Calculated properties

MgIr₇ intermetallic [Fm3̄m]
functional: r²SCAN
hyperbolic bandwidth: 0.00 eV
C*: 0.0
lightness L*: 89
red–green coordinate a*: 0.00
colour coordinate b*: 0.0
minimum plasma energy over polarizations: 7.49 eV

Sc₂Si (scandium silicide) [Pnma]
functional: r²SCAN
hyperbolic bandwidth: 0.00 eV
C*: 2
lightness L*: 75
red–green coordinate a*: -2
colour coordinate b*: -1
minimum plasma energy over polarizations: 1.25 eV

L12 trinickel silicide
functional: r2SCAN+rVV10
hyperbolic bandwidth: 0.00 eV
C*: 5
lightness L*: 86
red–green coordinate a*: -2
colour coordinate b*: 5
minimum plasma energy over polarizations: 2.00 eV

Th2Ru2Pb [Cmmm]
functional: r²SCAN
hyperbolic bandwidth: 0.00 eV
C*: 4
lightness L*: 79
red–green coordinate a*: 2
colour coordinate b*: 3
minimum plasma energy over polarizations: 2.87 eV

Pt₇Cu intermetallic [Fm3̄m]
functional: r²SCAN
hyperbolic bandwidth: 0.00 eV
C*: 4
lightness L*: 90
red–green coordinate a*: 0.00
colour coordinate b*: 4
minimum plasma energy over polarizations: 7.36 eV

Ba₂PdGa intermetallic [R3m]
functional: r²SCAN
hyperbolic bandwidth: 0.00 eV
C*: 24
lightness L*: 82
red–green coordinate a*: -6
colour coordinate b*: 23
minimum plasma energy over polarizations: 2.65 eV

NbW intermetallic [Cmmm]
functional: r²SCAN
hyperbolic bandwidth: 0.00 eV
C*: 2
lightness L*: 80.7
red–green coordinate a*: 1
colour coordinate b*: 2
minimum plasma energy over polarizations: 8.03 eV

indium monoselenide [I4/mmm]
functional: r2SCAN+rVV10
hyperbolic bandwidth: 0.00 eV
C*: 5
lightness L*: 76
red–green coordinate a*: -4
colour coordinate b*: 2
flat-surface absorptance averaged over the solar spectrum: 57 %

TiZnGa2 [P4/mmm]
functional: r²SCAN
hyperbolic bandwidth: 0.00 eV
C*: 3
lightness L*: 78
red–green coordinate a*: -3
colour coordinate b*: 0.0
minimum plasma energy over polarizations: 5.22 eV

YCo9Si2 [I41/amd]
functional: r²SCAN
hyperbolic bandwidth: 0.00 eV
C*: 2
lightness L*: 82
red–green coordinate a*: 1
colour coordinate b*: -2
minimum plasma energy over polarizations: 2.46 eV

ordered Mg₁.₅Zn₀.₅Ag₃ [P2₁/m]
functional: r²SCAN
hyperbolic bandwidth: 0.00 eV
C*: 7
lightness L*: 87
red–green coordinate a*: 7
colour coordinate b*: 1
minimum plasma energy over polarizations: 6.41 eV

PrNi2Bi2 [P4/nmm]
functional: r²SCAN
hyperbolic bandwidth: 0.00 eV
C*: 10
lightness L*: 77
red–green coordinate a*: -1
colour coordinate b*: 10
minimum plasma energy over polarizations: 3.19 eV

LaNbGe₃ (lanthanum niobium germanide) [P6₃/mmc]
functional: r2SCAN+rVV10
hyperbolic bandwidth: 0.00 eV
C*: 2
lightness L*: 76
red–green coordinate a*: 1
colour coordinate b*: -1
minimum plasma energy over polarizations: 3.07 eV

La₂ZnBi₄ intermetallic [P4̄m2]
functional: r²SCAN
hyperbolic bandwidth: 0.14 eV
C*: 3
lightness L*: 74
red–green coordinate a*: 1
colour coordinate b*: -3
minimum plasma energy over polarizations: 2.11 eV